Calculated properties

Formula; Symmetry; Functional; Remark; Result
rhombohedral FeNi6; No. 148; EAM (force field); -; "shear modulus (Hill average) 100.2 GPa; Young's modulus (Hill average) 258.7 GPa; elastic constant C11 378.0 GPa; elastic constant C12 134.0 GPa; elastic constant C13 99.73 GPa; elastic constant C33 431.7 GPa"
monoclinic TaTiVSnS8; No. 10; LDA; -; net magnetic moment 0.10 μB/atom
RuAg6Ir2; Immm; GGA-PBEsol; -; volume 15.7 Å³/atom
tetragonal Pd7CuP2; No. 139; HSE; doubtful: it includes the strain energy of another functional's geometry; formation energy -0.50 eV/atom